Simulation summary

At the HSE06-D3(BJ)//r²SCAN+rVV10 with a CCSD(T) cluster correction level, the etch step (*O)2SiF2 + HF(g) + HF(g) → (*O)SiF3 + *OH + HF(g) (HF breaking the Si-O back bond, with a second HF as the proton's relay) on F/SiO2(0001) (α-quartz, F coverage 9.7 nm⁻²) (simulation cell of 1.44 nm²) (remark: not checked against measurements; a better way to the gas may need less) shows a desorption energy E_des of the volatile product of 0.23 eV.
According to HSE06-D3(BJ)//r²SCAN+rVV10 with a CCSD(T) cluster correction, the etch step (*Si)3Si• + Br2(g) → (*Si)3SiBr + Br(g) (the dangling bond taking Br from Br2) on Si(111) with a full layer of F, one on each top Si atom (surface area of 1.15 nm² per cell) (remark: not checked against measurements) has a ΔE_des of the gaseous product of 0.04 eV.